First-principles data

Task: estimate the DD-PBE0 on HSE06 geometries result for Na(Al) in 2H-aluminum nitride (charge -1, spin 1/2, about Cs symmetry, nucleus: Al with 4 N at 1.87 to 1.88 Å, 1.88 Å from the atom with the most spin, mean of 2 alike).
Answer: ²⁷Al nuclear quadrupole coupling constant (NQCC) 4.13 MHz and site spin magnetisation (Voronoi-cell integration) -0.003 electrons

Q: What does HSE06 give for Ga(Al)–Si(Al) in theta-alumina (charge 0, spin 1/2, on the Al site with 4 O at a mean 1.77 Å and the Al site with 4 O at a mean 1.77 Å, about C1 symmetry, nucleus: Al with 6 O at 1.80 to 2.02 Å, 3.28 Å from the atom with the most spin) (remark: this charge is never the stable one)?
A: The ²⁷Al nuclear quadrupole coupling constant (NQCC) is -6.89 MHz, the EFG asymmetry parameter η is 0.67, the site spin magnetisation (Voronoi-cell integration) is 0.015 electrons, the s-projected spin magnetization within the atom's PAW sphere is 0.008 electrons, the l = 1 component of the spin population in the atom's PAW sphere is 0.007 electrons and the integrated d spin density inside the atomic PAW sphere is 0.003 electrons.